Calculated properties

## LiBC5 (space group Amm2, #38)
GGA-PBE results
lattice constant a: 3.859 angstrom
cell length b: 7.639 angstrom
lattice parameter c: 4.425 angstrom

## SnSi2CGe2 (space group P1), P substituting for C (3-fold site), 1 in 6
LDA results
DOS near E_F (about ±0.4 eV): 0.153 states/eV per atom

## MnFeB8(110) surface (space group P2/m, #10), 5.0 Å thick
LDA results
WF: 5.35 eV

## β-Ga2O3(100) surface, 11.9 Å thick
PBE0@PBE results
calculated energy gap: 4.73 eV
experiment: bulk Ga2O3 (β, C2/m): optical gap 4.7 eV (single crystal, (100) face, UV transmission)

## ScAlO3 (space group R3c, #161)
GGA-PBE results
formation energy from the elements: -3.23 eV per atom

## Mo3IrCuAl3 (space group P3m1, #156), Ir_i (q = 0) defect, 32-atom cell, μ_i = μ_i(pure element)
GGA-PBEsol results
energy of formation: -2.18 eV

## Ge3Si3N8 (space group P-6), neutral N vacancy (next to 3 Ge), 28-atom cell, from the pure elements
PBE+D3(BJ) results
remark: doubtful: it includes the strain energy of another functional's geometry
energy of formation: 2.95 eV

## TiMo3N2(010) surface (space group Imm2, #44), 8.4 Å thick
GGA-PBEsol results
DOS near E_F (about ±0.2 eV): 0.621 states/eV per atom

## ordered Mg0.25Cd0.75Te (space group R3m, #160)
GGA-PBEsol results
formation energy from the elements: -0.49 eV per atom

## Li6TeO6(10-11) surface (space group R-3, #148), 15.0 Å thick
GGA-PBE results
avg. NN distance r_NN: 1.928 angstrom
geometric slab thickness excluding atomic radii: 13.62 angstrom
shortest interatomic distance: 1.852 angstrom

## ferroelectric LiNbO3(11-20) surface (space group R3c, #161), 10.3 Å thick
HSE06@PBE results
CBM depth below vacuum: 3.09 eV
experiment: LiNbO3 (R3c): electron affinity 1.5 eV

## vacancy-ordered double perovskite Cs2TeCl6(111) surface, 12.5 Å thick
HSE results
calculated direct gap E_g,dir: 3.767 eV

## InGa3Al2N6 (space group P3m1, #156), H_i (q = 0) defect, 36 atoms/cell
GGA-PBE results
remark: doubtful
net spin magnetisation per cell: 0.125 μB
largest on-site spin moment: 0.016 μB

## CrF3 (space group R-3c)
AM05 results
magnetization M: 0.75 Bohr magnetons per atom

## TiN (space group I4/mmm, #139), (001) biaxial strain, ε_∥ = +0.75%
LDA results
DOS near E_F (about ±0.4 eV): 0.415 states/eV per atom

## ordered W0.75Mo0.25B2 (space group P3m1, #156), Zr_W defect (site 2 of 3), doped with 16.7% zirconium
TPSS results
remark: doubtful: the average over energy may be far from the value at the Fermi level itself, and can even change the other way
DOS near E_F (about ±0.4 eV): 0.263 states/eV per atom